DFT results

HfPdZn4 (P6/mmm)
functional: HSE06
remark: doubtful: it includes the strain energy of another functional's geometry
formation energy: -0.35 eV per atom

SnCdPb2Se4 (R3m)
functional: PBEsol
elastic constant C44: 30.46 GPa
Poisson's ratio (Hill average): 0.320
longitudinal speed of sound in a polycrystal: 3.445 km/s
transverse speed of sound in a polycrystal: 1.774 km/s
elastic Debye temperature: 198.9 K

SnGaTi4N2 (P-6m2)
functional: PBEsol
elastic constant C33: 290.8 GPa
elastic constant C44: 115.4 GPa
Poisson's ratio (Hill average): 0.252
longitudinal speed of sound in a polycrystal: 6.837 km/s
transverse speed of sound in a polycrystal: 3.936 km/s
elastic Debye temperature: 548.9 K

ZnAu2GeS4 (I-4)
functional: PET-MAD-S 1.6 (machine-learned potential)
highest zone-centre vibration of the computed cell: 348.0 cm⁻¹

AlLi2F5 (P4/mmm)
functional: HSE06
formation energy: -3.14 eV per atom

SnNiLuLi (F-43m)
functional: PBEsol
elastic constant C44: 77.56 GPa
Poisson's ratio (Hill average): 0.215
longitudinal speed of sound in a polycrystal: 4.473 km/s
transverse speed of sound in a polycrystal: 2.695 km/s
elastic Debye temperature: 350.5 K

Ni5Nb (Cmmm)
functional: PBEsol
volume: 11.4 Å³ per atom

PtLaSi2 (R-3m)
functional: HSE06
computed band gap: 0.00 eV

Hg3BeS4 (I-42m)
functional: rVV10
shear modulus (Hill average): 19.82 GPa
Young's modulus (Hill average): 53.61 GPa
elastic constant C11: 77.84 GPa
elastic constant C12: 52.50 GPa
elastic constant C13: 52.30 GPa

Mg2Zn3O5 (I4/mmm), +1% biaxial strain in the (001) plane
functional: HSE06+BSE
refractive index at 589 nm with excitons: 2.032

ZnMgP (C2/m)
functional: HSE06
remark: without LO-TO splitting
highest zone-center phonon frequency: 332 cm⁻¹

Cu4RhCa (F-43m)
functional: vdW-DF2
remark: doubtful: it includes the strain energy of another functional's geometry
formation energy: -0.15 eV per atom